Computed values

transition state of the gas-phase protolysis NiCp(NO) + HI → NiI(NO) + CpH, singlet path / ωB97X-D3(BJ) (remark: spin-contaminated) / Ni-C distance (breaking bond) 2.14 Å / Ni-C Mayer bond order (breaking bond) 1.09 / H-I distance (breaking bond) 1.77 Å / H-I Mayer bond order (breaking bond) 0.65 / Ni-I distance (forming bond) 2.69 Å / Ni-I Mayer bond order (forming bond) 0.42